{"compound": "aqueous reaction Si(OH)₂F-NHSiH₃ + F⁻ + NH₄⁺ (Si–N cleavage, silicon nitride cluster model)", "system": "1 M pre-complexed etchant, +3 explicit H2O, associative route", "method": "ωB97M-V/C-PCM//B3LYP-D4", "remark": "this method missed its lab check", "Gibbs energy of the product complex relative to the separated reactants (25 °C) [kJ/mol]": -24.3}
{"compound": "α-cristobalite SiO₂(101) surface with 4.9 single silanol groups per nm²", "system": "band of the O-H stretch of weakly hydrogen-bonded OH bonded to Si (the higher in wavenumber of 2 such; 2 modes per cell) at the reacting site before the step O-H* + HfCp2Me2 → O-Hf(C5H5)2Me* + CH4, A_cell = 1.6 nm²", "method": "GGA-PBEsol", "remark": "not checked against measurements; rough, from few k-points", "infrared intensity (per cell, summed over both in-plane directions) [km/mol]": 780}
{"compound": "corundum (Al₂O₃)", "system": "Hg substituting for Al (Hg_Al), total magnetization (μB): 1 for q = +2, 2 for q = +1", "method": "DD-r2SCAN", "remark": "such values missed their lab check", "emission width at 0 K (electron capture at charge +2) [eV]": 0.72}
{"compound": "MgO", "system": "B-Ti pair (B_Mg–Ti_Mg), charge -1, spin 1, about Cs symmetry, nucleus: O with 1 B at 1.35 Å, 4 Mg at 2.02 to 2.26 Å and 1 Ti at 2.28 Å, 2.28 Å from the atom with the most spin", "method": "r2SCAN on HSE06 geometries", "remark": "in a test radical the isotropic part was over 25% off the all-electron value", "isotropic ¹⁷O hyperfine coupling a [MHz]": -16.6, "axial ¹⁷O hyperfine coupling b (A∥ = a + 2b) [MHz]": 3.33}
{"compound": "gaseous CClBr2I", "system": "name: dibromochloroiodomethane", "method": "binary-encounter-Bethe (BEB) theory on G0W0 levels//ωB97X-D3(BJ)", "remark": "not checked against measurements", "total electron-impact ionization cross section at 70 eV [Å²]": 19.0, "total electron-impact ionization cross section at 100 eV [Å²]": 17.7, "total electron-impact ionization cross section at 200 eV [Å²]": 13.2, "total electron-impact ionization cross section at 500 eV [Å²]": 7.38, "total electron-impact ionization cross section at 1000 eV [Å²]": 4.38}
{"compound": "cristobalite-like GeSe₂", "space_group": "I-42d", "system": "interstitial Li atom (Liᵢ), using elemental reference phases for the atomic chemical potentials", "method": "r2SCAN+rVV10 with HSE06 band edges", "remark": "a lower state may be missing; not checked against measurements", "formation energy with Fermi level in mid gap [eV]": -1.77, "most stable charge with Fermi level in mid gap [e]": 1}
{"compound": "EtOH adsorbed on fluorinated anatase TiO2(001), with 4.7 terminal F per nm²", "system": "adsorbed without dissociation, 0.78/nm²", "method": "ωB97M-V//r2SCAN+rVV10", "remark": "not checked against measurements; the real surface's reconstruction is left out", "adsorption energy (negative if bound) [eV]": -1.29}
{"compound": "H at a regular Si–Si bond near the interface of SiO₂ on Si₀.₅Ge₀.₅(001) held at the Si lattice constant by strain", "system": "1.6 Å from interface 1 on the Si₀.₅Ge₀.₅ side", "method": "HISS", "remark": "one site in one model; its depth differs with its charge; not checked against measurements", "binding energy (positive if bound) relative to a free H atom (charge 0 before and after) [eV]": 0.93, "binding energy (positive if bound) relative to a free H atom (Fermi level at the CBM of Si0.5Ge0.5) [eV]": 1.33}